Formula; Theory; Remark; Result
a-HfO2 with a crystalline WC metal gate, with 7 O/nm² at the interface; r2SCAN; a learned potential made the glass; work function of the metal surface exposed by separating the interface 5.643 eV
orthorhombic SrCaGe(100)/hexagonal MgTe(10-10) interface; r²SCAN+rVV10 with HSE06 band edges; -; "ΔE_v (SrCaGe relative to MgTe) 1.86 eV; ΔE_c (SrCaGe relative to MgTe) -0.39 eV"
Fm-3m TiN(100) on Pnma MgB4(001); r²SCAN+rVV10; -; "shortest interatomic distance across the interface 2.28 Å; interfacial dipole energy -1.88 eV"
cubic Co2MnGa(100)/perovskite CaSnO3(010) junction; r²SCAN+rVV10; -; "shortest interatomic distance across the interface 1.92 Å; interfacial dipole energy 0.08 eV"
cubic TlBr(100)/tetragonal Cu2CdSiTe4(001) junction; r²SCAN+rVV10; -; "interface separation energy 0.23 J m⁻²; shortest interatomic distance across the interface 2.80 Å; interfacial dipole energy -0.26 eV"
Yb3Ge5 on CdZnTe2(001); r²SCAN with HSE06 band edges; "this method failed a lab check: a barrier's change between two contacts on one III–V crystal; this method failed a lab check: a barrier's change between two nitrides or other such compounds on Si or Ge"; "electron barrier height 0.39 eV; hole barrier height 1.08 eV"
BaZrO3/BaZr0.5Ti0.5O3 on BaZrO3(001); a dielectric-dependent hybrid with spin–orbit coupling; this method failed a lab check: barrier for electrons; ΔE_c (BaZr0.5Ti0.5O3 relative to BaZrO3) -0.885 eV
Cmcm NiB(111) on Pnma Sb2S3(101); r²SCAN+rVV10; -; "shortest interatomic distance across the interface 1.84 Å; interfacial dipole energy 0.26 eV"
Al0.875Ga0.125As0.9375P0.0625/Si0.03125Ge0.96875 on Ge(110); HSE06 with spin–orbit coupling; this method failed a lab check: barrier for electrons; ΔE_c (Si0.03125Ge0.96875 relative to Al0.875Ga0.125As0.9375P0.0625) -0.068 eV
1L-ZrS3/1L-SnS; r²SCAN+rVV10 with HSE06 band edges; -; ΔE_c (ZrS3 relative to SnS) -1.517 eV
Bi(0001) on InTaO4(010) (wolframite structure); r²SCAN+rVV10; -; equilibrium interface separation d_eq 2.38 Å
bilayer BiOI; r²SCAN+rVV10; this method failed a lab check: normal stiffness; normal stiffness K_n 35.3 GPa/nm